Ba₃GeS₅ (#140) by r2SCAN+rVV10 -> bulk modulus 44 GPa
KNaCe2Br8 (P2/m) by HSE06 -> computed energy band gap 4.66 eV
TiPt6Sb (P4/mmm) by r²SCAN -> volume-normalised absorption cross-section of a small spherical particle in water over 400–700 nm 8.1 μm²/μm³, volume-normalised absorption cross-section of a small spherical particle in water over 700–1350 nm 2.9 μm²/μm³
GaNi₂Ho₆ (#71) by r²SCAN -> width of the hyperbolic region 0.00 eV, absorptive part ε_2 of the interband dielectric function averaged from 800 to 2500 nm 39
GaGeAsS (#156) by r2SCAN+rVV10 -> computed V(∂E_g^dir/∂V) 4.30 eV, bulk modulus (K) 25.0 GPa
TaPt6In (P4/mmm) by r²SCAN -> unscreened free-carrier plasma energy ħω_p 1.96 eV, lowest of the three principal unscreened plasma energies 1.89 eV, fraction of incident sunlight absorbed by an opaque specimen 40 %, VLT (10 nm film) 11 %, absorptive part ε_2 of the interband dielectric function averaged from 800 to 2500 nm 29
ULiI₆ (#5) by r2SCAN+rVV10 -> volume per atom 39.6 Å^3/atom
Cs3Re2OCl10 (I4/mmm) by r2SCAN+rVV10 -> C11 24.3 GPa, C12 14.4 GPa, C13 14.7 GPa, C33 27.5 GPa, C44 12.3 GPa, C66 11.3 GPa
Mn3Fe (Cmmm) by r²SCAN -> CIE 1976 lightness 82, color coordinate a* -2, yellowness (b*) 1, CIE 1976 a,b chroma 2
C₁₆H₁₀O₂S (#2) by r2SCAN+rVV10 -> m_e* at 9° from the (010) plane normal 20 m0, m_e* (10° from [100]) 50 m0
Ga₂Rh₂Mg (#127) by r²SCAN -> D(E_F) 0.28 per eV per atom
ReMgSr₂N₄ (#11) by HSE06 -> computed minimum direct band gap 0.81 eV
Pt₅Ce₃Si (#74) by r²SCAN -> electronic density of states N(E_F) with SO coupling 1.11 per eV per atom
ordered Mn₂Ge₀.₅Si₀.₅C (#187) by r²SCAN -> volume-normalised absorption cross-section of a small spherical particle in water over 400–700 nm 10 μm²/μm³, volume-normalised absorption cross-section of a small spherical particle in water over 700–1350 nm 2.6 μm²/μm³
SnNi₄Sc (#216) by r²SCAN -> shear modulus G 65.9 GPa, Young's modulus E 175 GPa, Poisson ratio (ν) 0.33, crystallographic density D_x 8.28 g/cm³, bulk modulus (K) 167 GPa, A^U 0.35
NiYB₄ (#65) by r²SCAN -> absorptive part ε_2 of the interband dielectric function averaged from 800 to 2500 nm 22